With GGA-PBEsol, we obtain for bulk diffusion of C in fcc Rh (remark: the same calculation in r2SCAN missed its lab check) an activation energy including any defect formation of 1.82 eV.
Calculations on diffusive transport of nickel along the Σ3[1-10](111) symmetric tilt GB in aluminum (fcc) with r²SCAN (remark: this method missed its lab check) yield an activation energy including any defect formation (along [1-10]) of 1.67 eV, an activation energy including any defect formation (along [11-2]) of 1.67 eV, an activation energy in the easiest direction minus the bulk's of -0.08 eV and an activation energy in the easiest direction minus the bulk's, plus the segregation energy of -0.07 eV.